Computed values

## Ti2InN(10-10) [P63/mmc]/BP(110) [F-43m]
r2SCAN+rVV10 with HSE06 band edges results
remark: this method failed a lab check: a barrier's change between two metals on one substrate
electron barrier: 0.964 eV
hole barrier: 0.986 eV

## ZrB2(10-11) [P6/mmm]/ZrO2(11-1) [P21/c]
r2SCAN+rVV10 with HSE06 band edges results
remark: this method failed a lab check: a barrier's change between two metals on one substrate
electron barrier: 1.66 eV
hole barrier: 3.55 eV

## PtSi(100) [Pnma]/AlN(10-10) [P63mc]
r2SCAN+rVV10 with HSE06 band edges results
remark: this method failed a lab check: a barrier's change between two metals on one substrate
electron barrier: 3.03 eV
hole barrier: 2.61 eV

## Pnnm CuSe2(010) on P63mc GaN(11-20)
r2SCAN+rVV10 with HSE06 band edges results
remark: this method failed a lab check: a barrier's change between two metals on one substrate
electron barrier: 1.80 eV
hole barrier: 1.40 eV

## corundum-structured In2O3(0001)–Mo(110) interface
r2SCAN+rVV10 with HSE06 band edges results
electron barrier: -1.29 eV

## P63/mmc Cd(0001) on I-42m Zr3GeO8(101)
r2SCAN+rVV10 with HSE06 band edges results
remark: this method failed a lab check: a barrier's change between two metals on one substrate
electron barrier: 1.80 eV
hole barrier: 3.91 eV

## PtSe2(0001) [P-3m1]/ZnS(10-10) [P63mc] [4H polytype], coincidence cell 3
r2SCAN+rVV10 with HSE06 band edges results
remark: this method failed a lab check: a barrier's change between two metals on one substrate
electron barrier: 2.12 eV
hole barrier: 1.32 eV

## BaMoO3(100) [Pm-3m]/Si(100) [Fd-3m]
r2SCAN+rVV10 with HSE06 band edges results
remark: this method failed a lab check: a barrier's change between two metals on one substrate
electron barrier: 0.940 eV
hole barrier: 0.176 eV

## TiN(100) [Fm-3m]/SiC2N4(100) [Pn-3m]
r2SCAN+rVV10 with HSE06 band edges results
remark: this method failed a lab check: a barrier's change between two metals on one substrate
electron barrier: 2.48 eV
hole barrier: 3.09 eV

## TaB2(10-12) [P6/mmm]/BP(110) [F-43m]
r2SCAN+rVV10 with HSE06 band edges results
remark: this method failed a lab check: a barrier's change between two metals on one substrate
electron barrier: 1.23 eV
hole barrier: 0.722 eV

## Cr(110) [Im-3m]/C(110) [Fd-3m]
r2SCAN+rVV10 with HSE06 band edges results
remark: this method failed a lab check: a barrier's change between two metals on one substrate
electron barrier: 4.12 eV
hole barrier: 1.19 eV

## Cmcm TiSi2(021) on Fm-3m Na2Te(110), fit 2
r2SCAN+rVV10 with HSE06 band edges results
remark: this method failed a lab check: a barrier's change between two metals on one substrate
electron barrier: 0.816 eV
hole barrier: 1.90 eV

## monolayer Sb2Te3 on Pt(111)
r2SCAN+rVV10 with HSE06 band edges results
remark: this method failed a lab check: a barrier's change between two contacts, against spectra
electron barrier: 0.0172 eV
hole barrier: 0.717 eV

## ZrH2(101) [I4/mmm]/ZnF2(101) [P42/mnm]
r2SCAN+rVV10 with HSE06 band edges results
remark: this method failed a lab check: a barrier's change between two metals on one substrate
electron barrier: 1.61 eV
hole barrier: 4.54 eV

## NbSe2–1L ZrS3 interface
r2SCAN+rVV10 with HSE06 band edges results
remark: this method failed a lab check: a barrier's change between two contacts, against spectra
electron barrier: 1.06 eV
hole barrier: 0.968 eV

## W5Si3(110) [I4/mcm]/C(110) [Fd-3m]
r2SCAN+rVV10 with HSE06 band edges results
remark: this method failed a lab check: a barrier's change between two metals on one substrate
electron barrier: 4.29 eV
hole barrier: 1.01 eV